[r2SCAN meta-GGA] FrRb₂Au₃Bi₂ (No. 166), phosphorus dopant on a bismuth site, 1 in 8: lattice constant a = 6.653 Å, lattice constant c = 22.23 Å, mean distance from the doped site to its 3 nearest neighbours = 2.389 Å, change in volume per atom = -1.716 %
[HSE06 hybrid DFT] La₂HfO₅ (No. 15), chlorine dopant on an oxygen site (site 1 of 3), 2.5% Cl: lattice constant a = 11.73 Å, lattice constant b = 5.632 Å, lattice constant c = 7.999 Å, mean distance from the doped site to its 2 nearest neighbours = 2.536 Å, change in volume per atom = 1.971 %
[r²SCAN+D3(BJ)] Hf4TaSe10 (P-3m1), Bi substituting for Hf (site 1 of 2), 25% Bi: lattice constant a = 3.732 Å, lattice constant c = 31.37 Å, mean distance from the doped site to its 6 nearest neighbours = 2.823 Å, change in volume per atom = 2.750 %
[r2SCAN meta-GGA] VMn₂As (No. 225), phosphorus dopant on an arsenic site, 1 in 8: lattice constant a = 5.660 Å, mean distance from the doped site to its 8 nearest neighbours = 2.411 Å, change in volume per atom = -0.924 %